Computed values

At the GLLB-SC level, YGaF₆ in Fm3̄m shows an effective mass of electrons of 0.69 m₀.

According to DFT (r2SCAN), Zr₃Mn₃Co₃Si₂Ge in Imm2 (remark: doubtful) has an effective mass of electrons of 1.37 m₀.

According to DFT-PBEsol, Ba₂CdH₆ in P3̄m1 has an effective mass of electrons of 0.35 m₀.

At the r2SCAN+SOC level, Cu₂CdSiSeTe₃ in Cm (remark: doubtful) shows an effective mass of electrons of 0.09 m₀.

At the PBEsol+D4 level, RbKMgH₄ in I4mm shows an effective mass of electrons of 0.44 m₀.

According to optB88-vdW, Y2ScAlS6 in R3 has an effective mass of electrons of 1.21 m₀.

According to r2SCAN+D3(BJ)-ATM, CsAuSe2O8 in P-1 (remark: doubtful) has an effective mass of electrons of 3.76 m₀.

According to DFT-PBEsol, Sr₂LaTaO₆ in C2/m has an effective mass of electrons of 0.76 m₀.

According to AK13, Sb₂SO₆ in C2/c has an effective mass of electrons of 1.62 m₀.

At the DFT (r2SCAN) level, Be₂Hg₂STe₃ in Pmm2 shows an effective mass of electrons of 0.10 m₀.

At the DFT-PBEsol level, V₂WO₈ in Cm shows an effective mass of electrons of 1.18 m₀.

At the rMS-RPBEl level, Sr2AgAs in R-3m shows an effective mass of electrons of 0.27 m₀.

According to r2SCAN+D4, K₂CaBr₄ in C2/m (remark: doubtful) has an effective mass of electrons of 0.39 m₀.

According to DFT (r2SCAN), caesium tellurate in I4/mmm has an effective mass of electrons of 0.73 m₀.

At the DFT-PBEsol level, SrIn₂Se₄ in I422 shows an effective mass of electrons of 0.20 m₀.

At the DFT-PBEsol level, ordered Rb₂S₀.₅Se₀.₅ in R3̄m shows an effective mass of electrons of 0.32 m₀.

At the hybrid DFT (HSE06) level, GaAlPSb in Pmm2 shows an effective mass of electrons of 0.17 m₀.

According to HLE17, ordered Ba₀.₅Sr₀.₅F₂ in P4/mmm (m/n superlattice, m = 1, n = 1) has an effective mass of electrons of 0.71 m₀.

At the vdW-DF2 level, Y₂ScAg₃O₆ in C2/m shows an effective mass of electrons of 0.60 m₀.

At the DFT (r2SCAN) level, Hf₂ZrPtS₈ in C2/m (remark: doubtful) shows an effective mass of electrons of 0.43 m₀.

According to DFT (r2SCAN), Ba₂Ag₂Bi₂SeS₅ in Pm has an effective mass of electrons of 0.37 m₀.

At the DFT (LDA) level, BaGaBi in P3m1 (remark: doubtful: the gap is so narrow that the bands may be inverted) shows an effective mass of electrons of 0.33 m₀.

At the DFT (r2SCAN) level, NaMoAl2F6 in Fm-3m shows an effective mass of electrons of 0.49 m₀.

At the EV93 level, SrBiS₂Cl in C2/m shows an effective mass of electrons of 0.47 m₀.